Computed values

r²SCAN gives Ca4Po3Te (space group Pm-3m, no. 221) (remark: without LO-TO splitting) a highest zone-center phonon of 158 cm-1.